Crystal; Symmetry; Case; Theory; Lowest zone-center optical phonon frequency (negative if imaginary) [1/cm]
zinc-blende CdTe; F-43m; +1% biaxial strain in the (111) plane; r²SCAN; 133.6
CaGa2; P63/mmc, No. 194; -; PBEsol; 110.0